DFT results

## Si6Ge5C (space group P31m)
HSEsol results
computed E_gap: 0.7 eV